First-principles data

An In atom (bonded to 5 O; 2.90 Å from the defect) at an O vacancy holding two H (charge +2; as one H on metal and a hydroxyl; the missing O was bonded to 1 In, 1 Ga and 1 Zn; nearest metals Zn at 1.9 Å, Ga at 2.0 Å, In at 2.5 Å, Ga at 2.7 Å and Ga at 3.1 Å) in non-crystalline InGaZnO4 was studied in HSE06 on r²SCAN geometries (remark: such values missed their lab check, which had only other elements; a learned potential made the glass; the sign means little, as η is near 1), where its quadrupole coupling C_Q of ¹¹⁵In equals -202 MHz.